Simulation summary

1. Ti3Mo2Ga (Cmmm): r²SCAN product of resistivity and electron mean free path along the least favourable axis 16.5 ×10⁻¹⁶ Ω m²
2. tetragonal SrIrAl₅ (P4/mmm): r²SCAN product of resistivity and electron mean free path along the least favourable axis 31.3 ×10⁻¹⁶ Ω m²
3. orthorhombic Sr₃In₂GeSi (Imm2): r²SCAN product of resistivity and electron mean free path along the least favourable axis 352 ×10⁻¹⁶ Ω m²
4. orthorhombic Pd₃Cu₃Zn₂ (Pmmm): r²SCAN product of resistivity and electron mean free path along the least favourable axis 14.8 ×10⁻¹⁶ Ω m²
5. Ca3Mg7Cu2 (R-3m): r²SCAN product of resistivity and electron mean free path along the least favourable axis 17.2 ×10⁻¹⁶ Ω m²
6. rhombohedral SrCaIrZn (R3m): r2SCAN+rVV10 product of resistivity and electron mean free path along the least favourable axis 16.3 ×10⁻¹⁶ Ω m²
7. tetragonal TaV₂W₃ (P4/mmm): r²SCAN product of resistivity and electron mean free path along the least favourable axis 9.52 ×10⁻¹⁶ Ω m²
8. orthorhombic Ti₂Rh₅Si (Pbam): r²SCAN product of resistivity and electron mean free path along the least favourable axis 41.2 ×10⁻¹⁶ Ω m²
9. tetragonal Ni₄AuGa₃ (P4/mmm): r²SCAN product of resistivity and electron mean free path along the least favourable axis 10.4 ×10⁻¹⁶ Ω m²
10. tetragonal Ti₂WAu (P4/mmm): r²SCAN product of resistivity and electron mean free path along the least favourable axis 12.3 ×10⁻¹⁶ Ω m²
11. orthorhombic TaCoPd₂ (Amm2): r²SCAN product of resistivity and electron mean free path along the least favourable axis 50.1 ×10⁻¹⁶ Ω m²
12. tetragonal Sc₂FeNiC (P4/mmm): r²SCAN product of resistivity and electron mean free path along the least favourable axis 21.3 ×10⁻¹⁶ Ω m²
13. tetragonal Ba₅Ga₂Sn (I4/mcm): r²SCAN product of resistivity and electron mean free path along the least favourable axis 176 ×10⁻¹⁶ Ω m², transport spin polarization 39 %
14. tetragonal Sc₂NiPd (P4/mmm): r²SCAN product of resistivity and electron mean free path along the least favourable axis 8.42 ×10⁻¹⁶ Ω m²
15. monoclinic SrMg₃Ga (P2₁/m): r²SCAN product of resistivity and electron mean free path along the least favourable axis 29.7 ×10⁻¹⁶ Ω m²
16. orthorhombic ZrNi₂Cu (Pmmn): r²SCAN product of resistivity and electron mean free path along the least favourable axis 25.0 ×10⁻¹⁶ Ω m²
17. Gd2SbI2 (P-3m1): r2SCAN+rVV10 product of resistivity and electron mean free path along the least favourable axis 874 ×10⁻¹⁶ Ω m²
18. triclinic CuNiSe₂ (P1̄): r²SCAN product of resistivity and electron mean free path along the least favourable axis 51.7 ×10⁻¹⁶ Ω m²
19. tetragonal Rh₂InSn (I4/mmm): r²SCAN product of resistivity and electron mean free path along the least favourable axis 16.1 ×10⁻¹⁶ Ω m²
20. AgIn6Sn (P-1): r²SCAN product of resistivity and electron mean free path along the least favourable axis 15.5 ×10⁻¹⁶ Ω m²
21. tetragonal Pd₅AgZn₄ (P4/mmm): r²SCAN product of resistivity and electron mean free path along the least favourable axis 13.3 ×10⁻¹⁶ Ω m²
22. monoclinic Na₃Cd₂PdO₆ (C2/m): r²SCAN product of resistivity and electron mean free path along the least favourable axis 56.3 ×10⁻¹⁶ Ω m², transport spin polarization -100 %
23. triclinic Au₁₃In₂ (P1̄): r²SCAN product of resistivity and electron mean free path along the least favourable axis 17.7 ×10⁻¹⁶ Ω m²
24. orthorhombic Pt₂RhAl (Fmmm): r²SCAN product of resistivity and electron mean free path along the least favourable axis 16.4 ×10⁻¹⁶ Ω m²